First-principles data

1. hexagonal La(0001)/orthorhombic SrY2O4(101) interface: r²SCAN+rVV10 minimum interfacial distance 2.36 Å, dipole-induced potential shift at the interface 1.11 eV
2. cubic TaC(100)/cubic CaO(100) interface, coincidence cell 2: r²SCAN+rVV10 minimum interfacial distance 1.97 Å, dipole-induced potential shift at the interface 1.53 eV